First-principles data

Q: What does r2SCAN+rVV10 give for Sr6SbAs2P [#14]?
A: The average Bader volume per Sr atom is 23.6 Å3, the average Bader volume per Sb atom is 63.6 Å3, the average Bader volume per As atom is 56.0 Å3 and the average Bader volume per P atom is 48.0 Å3.

Q: What does DFT-r2SCAN give for the hafnium iridium selenide Hf6IrSe2 [#189]?
A: The average Bader volume per Hf atom is 16.9 Å3, the average Bader volume per Ir atom is 25.4 Å3 and the average Bader volume per Se atom is 23.5 Å3.

Task: estimate the r2SCAN+U result for CaCeC2O6F [#15].
Answer: average Bader volume per Ca atom 12.1 Å3, average Bader volume per Ce atom 16.3 Å3, average Bader volume per C atom 3.0 Å3, average Bader volume per O atom 14.5 Å3 and average Bader volume per F atom 12.0 Å3

Q: What does DFT-r2SCAN give for ZrPd4Zn3 [R-3m]?
A: The average Bader volume per Zr atom is 12.6 Å3, the average Bader volume per Pd atom is 18.0 Å3 and the average Bader volume per Zn atom is 12.1 Å3.

Task: estimate the r2SCAN+U result for the calcium aluminum chromium oxide Ca2AlCrO5 [#46].
Answer: average Bader volume per Ca atom 11.5 Å3, average Bader volume per Al atom 3.6 Å3, average Bader volume per Cr atom 7.4 Å3 and average Bader volume per O atom 14.4 Å3

Task: estimate the r2SCAN+U+rVV10 result for the copper manganese bromide CuMnBr5 [#15].
Answer: average Bader volume per Cu atom 13.3 Å3, average Bader volume per Mn atom 10.8 Å3 and average Bader volume per Br atom 32.9 Å3

Task: estimate the r2SCAN+rVV10 result for the potassium beryllium tin selenide K2BeSnSe4 [#82].
Answer: average Bader volume per K atom 21.9 Å3, average Bader volume per Be atom 2.5 Å3, average Bader volume per Sn atom 21.3 Å3 and average Bader volume per Se atom 38.7 Å3

Q: What does r2SCAN+U give for MnHfS3O12 [#161]?
A: The average Bader volume per Mn atom is 10.0 Å3, the average Bader volume per Hf atom is 10.0 Å3, the average Bader volume per S atom is 3.5 Å3 and the average Bader volume per O atom is 16.5 Å3.

Task: estimate the DFT-r2SCAN result for RhPt6Au intermetallic [#12].
Answer: average Bader volume per Rh atom 13.4 Å3, average Bader volume per Pt atom 15.7 Å3 and average Bader volume per Au atom 15.6 Å3

Q: What does DFT-r2SCAN give for the yttrium palladium silicide YPdSi [#59]?
A: The average Bader volume per Y atom is 14.8 Å3, the average Bader volume per Pd atom is 22.1 Å3 and the average Bader volume per Si atom is 19.3 Å3.

Q: What does DFT-r2SCAN give for Pa2OF8 [#12]?
A: The average Bader volume per Pa atom is 14.8 Å3, the average Bader volume per O atom is 15.4 Å3 and the average Bader volume per F atom is 14.8 Å3.

Task: estimate the r2SCAN+U+rVV10 result for Ti3ICl7 [#8].
Answer: average Bader volume per Ti atom 10.3 Å3, average Bader volume per I atom 39.3 Å3 and average Bader volume per Cl atom 30.1 Å3

Q: What does DFT-r2SCAN give for the calcium yttrium sulfide Ca4YS5 [#139]?
A: The average Bader volume per Ca atom is 13.1 Å3, the average Bader volume per Y atom is 15.8 Å3 and the average Bader volume per S atom is 31.4 Å3.

Task: estimate the DFT-r2SCAN result for the platinum rhodium silicide Pt2RhSi [#69].
Answer: average Bader volume per Pt atom 16.8 Å3, average Bader volume per Rh atom 14.5 Å3 and average Bader volume per Si atom 8.6 Å3

Task: estimate the DFT-r2SCAN result for the lithium lead chloride Li2PbCl4 [#122].
Answer: average Bader volume per Li atom 3.8 Å3, average Bader volume per Pb atom 23.1 Å3 and average Bader volume per Cl atom 33.1 Å3

Q: What does DFT-r2SCAN give for HfRhIn intermetallic [#189]?
A: The average Bader volume per Hf atom is 14.5 Å3, the average Bader volume per Rh atom is 21.7 Å3 and the average Bader volume per In atom is 19.0 Å3.

Q: What does r2SCAN+rVV10 give for Ba5IrBi2 intermetallic [#62]?
A: The average Bader volume per Ba atom is 31.8 Å3, the average Bader volume per Ir atom is 43.2 Å3 and the average Bader volume per Bi atom is 56.0 Å3.

Task: estimate the DFT-r2SCAN result for Cu3GeS4 [#31].
Answer: average Bader volume per Cu atom 13.2 Å3, average Bader volume per Ge atom 13.3 Å3 and average Bader volume per S atom 22.7 Å3

Q: What does DFT-r2SCAN give for InCsSiO4 [#44]?
A: The average Bader volume per Cs atom is 38.0 Å3, the average Bader volume per In atom is 15.6 Å3, the average Bader volume per Si atom is 2.8 Å3 and the average Bader volume per O atom is 18.4 Å3.

Task: estimate the DFT-r2SCAN result for MgBa2B2S6 [#12].
Answer: average Bader volume per Ba atom 26.4 Å3, average Bader volume per Mg atom 6.0 Å3, average Bader volume per B atom 4.4 Å3 and average Bader volume per S atom 30.3 Å3

Task: estimate the DFT-r2SCAN result for Co8MnS8 [Fm-3m].
Answer: average Bader volume per Co atom 10.9 Å3, average Bader volume per Mn atom 10.9 Å3 and average Bader volume per S atom 19.1 Å3

Q: What does DFT-r2SCAN give for MnGe2 [C2/m]?
A: The average Bader volume per Mn atom is 12.0 Å3 and the average Bader volume per Ge atom is 18.4 Å3.

Task: estimate the DFT-r2SCAN result for the cesium cadmium scandium fluoride Cs2Cd3ScF12 [#166].
Answer: average Bader volume per Cs atom 42.0 Å3, average Bader volume per Cd atom 13.7 Å3, average Bader volume per Sc atom 8.0 Å3 and average Bader volume per F atom 16.9 Å3

Q: What does r2SCAN+U+rVV10 give for K2AgNiBr6 [I4/m]?
A: The average Bader volume per K atom is 22.2 Å3, the average Bader volume per Ag atom is 17.8 Å3, the average Bader volume per Ni atom is 11.1 Å3 and the average Bader volume per Br atom is 34.1 Å3.